compound & case & theory & remark & result \\
\hline
amorphous 2:1:3 indium-gallium-zinc oxide & 11 O atoms (those within 4 Å of the defect) at interstitial H (charge -1; as H on metal; nearest metals In at 1.8 Å, In at 2.5 Å, In at 2.9 Å, In at 3.2 Å and Zn at 3.3 Å) & r2SCAN & not checked against measurements; a learned potential made the glass; usually not the lowest form at this charge; without the cell's charged background, about 0.2 eV higher per unit of positive charge & initial-state ⟨E$_{B}$(defect) − E$_{B}$(no defect)⟩ for the O 1s level of the same atoms -0.11 eV \\
Hf$_{0.5}$Zr$_{0.5}$O$_{2}$ (polar orthorhombic Pca2₁) doped with Y on 18.8% of the cation sublattice and charge-balanced by vacancies on 4.69% of O sites & unstressed, one Hf$_{13}$Zr$_{13}$Y$_{6}$O$_{61}$ SQS, uniform polarization inversion, polar → tetragonal → reversed polar & HSE06 on r2SCAN+rVV10 geometries & not checked against measurements; the polar phase is strongly distorted; a more distorted form of the stress-free polar phase is lower; the tetragonal structure is distorted; the reversed state isn't stable & E$_{b}$ to reach the tetragonal phase 4.0 meV per formula unit \\